Within vdW-DF-cx, B-type O₃Y₂ is found to have a total-energy difference E − E_Ia3̄ of 7.27 meV per atom. Within r2SCAN meta-GGA, corundum-type In₂O₃ (remark: doubtful: it includes the strain energy of another functional's geometry) is found to have a total-energy difference E − E_Ia3̄ of 20.49 meV per atom.